First-principles data

Formula & Symmetry & Functional & Room-temperature resistivity [micro-ohm cm] \\
\hline
tetragonal HfZrLiZn & P4mm, #99 & PBEsol & 48 \\